Computed values

When orthorhombic YSbO3 (#62) is calculated with r²SCAN, the total magnetic moment per atom is 0.00 μB/atom.
When trigonal Fe6Ta4O19 (#162) is calculated with r²SCAN, the total magnetic moment per atom is 0.00 μB/atom.
We ran r²SCAN on cubic Fe13Sn3 (#221) and found that its total magnetic moment per atom is 2.13 μB/atom.
When tetragonal Cr3N2 (#139) is calculated with r2SCAN+rVV10, the total magnetic moment per atom is 0.40 μB/atom.
When YGe3N5 (P21/c) is calculated with r²SCAN, the total magnetic moment per atom is 0.00 μB/atom.
When triclinic BeAl2TeSe3 (#1) is calculated with r2SCAN+rVV10, the total magnetic moment per atom is 0.00 μB/atom.
We ran r2SCAN+rVV10 on tetragonal Na2SrSnSe4 (#121) and found that its total magnetic moment per atom is 0.00 μB/atom.
When tetragonal MgAu2S2 (#122) is calculated with r2SCAN+rVV10, the total magnetic moment per atom is 0.00 μB/atom.
When B2 AuZn (#221) is calculated with r²SCAN, the total magnetic moment per atom is 0.00 μB/atom.
We ran r2SCAN+rVV10 on tetragonal TaO2(NO3) (#113) and found that its total magnetic moment per atom is 0.00 μB/atom.
We ran r2SCAN+U+rVV10 on orthorhombic MnGeTeO6 (#33) and found that its total magnetic moment per atom is 0.00 μB/atom.
We ran r²SCAN on hexagonal MgCdZnO3 (#169) and found that its total magnetic moment per atom is 0.00 μB/atom.